Calculated properties

We ran r2SCAN on CaPdCuGa (R3m) and found that its cell parameter a is 4.301 Å and its unit-cell edge length c is 14.81 Å.